DFT-r2SCAN gives a (11-20) slab of Co3PdNi (space group No. 160) (5.1-Å-thick slab) (remark: doubtful: it includes the strain energy of another functional's geometry) a surface energy of 2.05 J/m2.
DFT-HSE06 predicts that a (010) slab of MgCdSSe (space group No. 8) (8.3-Å-thick slab) has a surface energy of 0.39 J/m2.
DFT-HSE06 predicts that a neutral Sb vacancy in K2ScSbTe4 (space group P2/m) (32-atom cell) (remark: doubtful: a missing or small moment may come from starting with too little spin, or none) has a computed gap between filled and empty levels of 0.000 eV.
DFT-r2SCAN predicts that Ca-site Sr (Sr_Ca) in CaO2 (space group No. 15) (1 out of 18) has a computed widest gap near the Fermi level of 3.681 eV and a computed gap between filled and empty levels of 3.681 eV.
HISS gives SrCO3 (space group No. 40) a computed smallest direct gap of 7.769 eV.
DFT-HSE06 gives neutral interstitial B (B_i) in SrPdSb (space group No. 194) (24 atoms/cell) (remark: doubtful) a density of states within about 0.4 eV of the Fermi level of 0.225 states/eV per atom.
DFT-PBEsol predicts that the (001) surface of Mg3ZnIn (space group C2/m) (9.3 Å film) has a density of states within about 0.2 eV of the Fermi level of 0.400 states/eV per atom.
DFT-PBEsol predicts that the neutral La vacancy (V_La) in LaZnAl2Si (space group No. 107) (25 atoms/cell) has a density of states within about 0.4 eV of the Fermi level of 0.427 states/eV per atom.
BLYP predicts that the (110) surface of Nb5Se4 (space group I4/m) (20.9 Å film) (remark: doubtful: it includes the strain energy of another functional's geometry) has a surface energy of 0.18 J/m2.
PET-OMat-S (machine-learned potential) gives Ti-site Au (Au_Ti) (site 1 of 2) in La4Ti3O12 (space group No. 148) (1 out of 6) a substitution energy of 10.15 eV.
DFT-HSE06 predicts that a (11-20) slab of MnSe (space group No. 194) (7.5-Å-thick slab) (remark: not the ground state) has a magnetic moment of 2.50 μB/atom.
r2SCAN+D3(BJ)-ATM+SOC predicts that W (space group Im-3m) has a density of states within about 0.4 eV of the Fermi level of 0.395 states/eV per atom.
DFT (LDA) gives Nb3V4Sn2 (space group No. 164) a density of states within about 0.2 eV of the Fermi level of 1.131 states/eV per atom.
DFT-r2SCAN predicts that neutral interstitial O (O_i) in RuRh7 (space group No. 225) (supercell size: 32 atoms, chemical potential limit: Rh-rich) has a formation energy of 0.91 eV.
DFT-HSE06 gives Bi substituting for Sb in Ga5AlAs5Sb (space group Cm) (1 in 4) (remark: doubtful: it includes the strain energy of another functional's geometry) a substitution energy of 0.61 eV.
PET-MAD-S 1.6 (machine-learned potential) gives Zr4PtSi (space group No. 124) (remark: without LO-TO splitting) a highest zone-center phonon of 304 cm-1.
DFT-PBEsol predicts that a (10-10) slab of MgZrSb2 (space group No. 164) (14.1-Å-thick slab) has a work function of 4.77 eV.
r2SCAN+SOC gives the neutral Sn vacancy (V_Sn) (site 2 of 3) in Au2Cu3InSn6 (space group No. 164) (36 atoms/cell) a density of states within about 0.4 eV of the Fermi level of 0.382 states/eV per atom.
DFT-HSE06 gives a (11-20) slab of Sc2O (space group No. 164) (8.0-Å-thick slab) (remark: doubtful: it includes the strain energy of another functional's geometry) a surface energy of 1.11 J/m2.
DFT (LDA) gives a (110) slab of TiCo2Al3 (space group No. 123) (6.0-Å-thick slab) a work function of 4.61 eV.
M06 gives Si11C (space group Pmm2) (remark: doubtful) a computed widest gap near the Fermi level of 0.528 eV and a computed gap between filled and empty levels of 0.528 eV.
AM05 predicts that a (11-20) slab of ScIn3GaN5 (space group No. 160) (3.4-Å-thick slab) has an ionization potential of 4.54 eV.
DFT-HSE06 gives a neutral Si vacancy (3-fold site) in ScCoTiSi2 (space group C2/m) (30-atom cell, from the pure elements) (remark: doubtful: it includes the strain energy of another functional's geometry) a formation energy of 3.87 eV.
r2SCAN+D3(BJ)-ATM predicts that O-site S (S_O) (next to 2 Ta) in pyrochlore Ca2Ta2O7 (1 out of 28) has a substitution energy of 4.64 eV.
DFT-r2SCAN predicts that the (10-11) surface of Rh3Sn4 (space group R-3m) (3.5 Å film) has a density of states within about 0.2 eV of the Fermi level of 0.739 states/eV per atom.
DFT (LDA) gives a (010) slab of ReFeP (space group No. 62) (7.5-Å-thick slab) (remark: doubtful: it includes the strain energy of another functional's geometry) a surface energy of 3.53 J/m2.
DFT-HSE06 predicts that a (001) slab of InCdBr3 (space group No. 62) (15.1-Å-thick slab) has an ionization potential of 5.94 eV.
DFT-PBEsol predicts that Ba2Zn4AlSn3 (space group P-4m2) has a computed band gap of 0.00 eV.
DFT-PBEsol predicts that MoSiC2 (space group No. 160) (remark: without LO-TO splitting) has a highest zone-center phonon of 781 cm-1.
SevenNet-0 (machine-learned potential) gives the neutral Cd vacancy (V_Cd) (next to 2 Se and 2 Te) in Cd6SSe2Te3 (space group No. 21) (24-atom cell, chemical potentials of the pure elements) a formation energy of 1.87 eV.
vdW-DF-C09 gives HfVTa4Si4 (space group No. 83) (remark: doubtful: it includes the strain energy of another functional's geometry) a formation energy of -0.60 eV/atom.
r2SCAN+rVV10 predicts that a (100) slab of AuSn (space group No. 62) (13.0-Å-thick slab) (remark: doubtful) has a density of states within about 0.2 eV of the Fermi level of 0.342 states/eV per atom.